| Crystal | Case | Functional | Remark | Result |
|---|---|---|---|---|
| a-SiO<sub>2</sub> slab with 4.1 surface OH per nm² | inhibitor layer of (tert-butyl)(dimethylamino)dimethylsilane (bound by SiMe2(tBu)(NMe2) + H* → SiC6H15* + C2H7N), 1.45 nm² cell | ωB97M-V//r²SCAN+rVV10 | r2SCAN+rVV10 missed its lab check on layers' densities and losses; one patch of a glass that a learned potential made; the slab has a lower form | saturation coverage (until sites run out or further molecules gain over 0.6 eV less than the first) 2.1 molecules per nm² |
| a-HfO<sub>2</sub> slab with 6.7 surface OH per nm² | inhibitor layer of (dimethylamino)trimethylsilane (bound by SiMe3(NMe2) + H* → SiC3H9* + C2H7N), 1.19 nm² cell | r²SCAN+rVV10 | this method missed its lab check on layers' densities and losses; one patch of a glass that a learned potential made; sensitive to the site | saturation coverage (until sites run out or further molecules gain over 0.5 eV less than the first) 2.5 molecules per nm² |
| amorphous Al2O3 with 7.2 OH per nm² | inhibitor layer of 1-octanethiol (bound by OctSH + OH* → C8H17S* + H2O), 1.11 nm² cell | ωB97M-V//r²SCAN+rVV10 | r2SCAN+rVV10 missed its lab check on layers' densities and losses; one patch of a glass that a learned potential made; the full layer is unfavourable at 200 °C and 100 Pa; the slab has a lower form | saturation coverage (until sites run out or further molecules gain over 0.7 eV less than the first) 5.4 molecules per nm² |